SCAN gives ordered Sn2.25Ge0.75O4 in C222, orthorhombic (remark: doubtful: it includes the strain energy of another functional's geometry) a heat of formation of -1.59 eV per atom.
r²SCAN predicts that Sc2InN3 in P-3m1 (remark: doubtful: it includes the strain energy of another functional's geometry) has a heat of formation of -1.44 eV per atom.
PW91 gives Co3Ag in Pmmm, orthorhombic (remark: doubtful: it includes the strain energy of another functional's geometry) a heat of formation of 0.31 eV per atom.
GGA-PBEsol predicts that ScTaP2 in P-6m2, hexagonal (P-6m2-ordered, unlike-pair fraction 5%) has a heat of formation of -1.08 eV per atom.
GGA-PBE gives LiScS2 in R-3m, rhombohedral a heat of formation of -1.83 eV per atom.
GGA-PBEsol gives Fe4N in P-43m, cubic a heat of formation of 0.20 eV per atom. As measured, it has a formation enthalpy of -11.1 kJ/mol (cubic, 298 K).
LDA predicts that NaLuHf2O6 in Pmm2, orthorhombic (remark: doubtful: it includes the strain energy of another functional's geometry) has a heat of formation of -3.41 eV per atom.
PET-OMAD-S (machine-learned potential) predicts that GaAl2Sb3 in Cm, monoclinic has a heat of formation of -0.12 eV per atom.
r²SCAN predicts that KAuC2N2 in R-3, rhombohedral (remark: doubtful) has a heat of formation of -0.19 eV per atom.
PET-MAD-S 1.6 (machine-learned potential) predicts that ordered PbS0.5Se0.5 in R-3m, rhombohedral has a heat of formation of -0.69 eV per atom.
GGA-PBEsol predicts that TaNbMn4 in F-43m has a heat of formation of -0.22 eV per atom.
GGA-PBEsol predicts that SrAgSBr in P4/nmm has a heat of formation of -1.24 eV per atom.
WC predicts that Ba2TiPbO6 in Fm-3m, cubic has a heat of formation of -2.67 eV per atom.
GGA-PBEsol gives Ca3In in Fm-3m a heat of formation of -0.25 eV per atom.
MACE-MPA-0 (machine-learned potential) gives ZrHf3Si4 in Cmc21 (Cmc21 order with 40% unlike pairs) a heat of formation of -0.86 eV per atom.
PBE+D3(BJ)+SOC predicts that ordered In0.5Ga0.5As in Pmc21, orthorhombic (remark: doubtful: it includes the strain energy of another functional's geometry) has a heat of formation of -0.24 eV per atom.
GGA-PBEsol predicts that Cd2Zn2S3Se in P3m1, trigonal has a heat of formation of -0.68 eV per atom.
GGA-PBE gives WCrO6 in P4/mmm, tetragonal a heat of formation of -1.62 eV per atom.
GGA-PBE predicts that Ta6NbMn6C8 in P6/m, hexagonal has a heat of formation of 0.01 eV per atom.
GGA-PBEsol predicts that BaSrHfNbO6 in P4/nmm, tetragonal (remark: doubtful: it includes the strain energy of another functional's geometry) has a heat of formation of -3.17 eV per atom.
GGA-PBEsol predicts that Heusler TaCo2Sn has a heat of formation of -0.18 eV per atom.
PBE+D3(BJ) gives Cd4SSe2Te in P3m1, trigonal a heat of formation of -0.50 eV per atom.
r²SCAN predicts that W2SeTe3 in P21/m (remark: doubtful: it includes the strain energy of another functional's geometry) has a heat of formation of -0.23 eV per atom.
PBE+D3 predicts that GaAlPSb in Pmm2 has a heat of formation of -0.31 eV per atom.
LDA predicts that ordered W0.5Mo0.5O2 in Cm, monoclinic has a heat of formation of -2.36 eV per atom.
GGA-PBE gives TaNbV2O10 in Pm, monoclinic a heat of formation of -2.46 eV per atom.
MACE-MPA-0 (machine-learned potential) predicts that Ba2SrTi3O9 in Amm2 has a heat of formation of -3.25 eV per atom.
BLYP+SOC gives HfWN2 in P-6m2 (remark: doubtful: it includes the strain energy of another functional's geometry) a heat of formation of -0.79 eV per atom.
GGA-PBEsol predicts that Ti2PdNiSi4 in Pm, monoclinic has a heat of formation of -0.51 eV per atom.
GGA-PBE gives GaAl6P7 in R3m, rhombohedral (remark: doubtful: it includes the strain energy of another functional's geometry) a heat of formation of -0.61 eV per atom.
LDA predicts that BaMgTe4 in P21/c, monoclinic (remark: doubtful: it includes the strain energy of another functional's geometry) has a heat of formation of -0.78 eV per atom.
MACE-MPA-0 (machine-learned potential) gives GeSe in P63/mmc, hexagonal (remark: doubtful: it includes the strain energy of another functional's geometry) a heat of formation of -0.19 eV per atom. Measurements on GeSe (Pnma) find a formation enthalpy of -50.3 kJ/mol (298.15 K).